Simulation summary

Zr3TiN4 in Cmmm, neutral N vacancy (next to 2 Ti and 4 Zr), 32-atom cell by r²SCAN -> N(E) within ~0.4 eV of EF 0.360 states/eV per atom
CsNaHgF₆ in P312 by vdW-DF-cx -> N(E) within ~0.4 eV of EF 0.620 states/eV per atom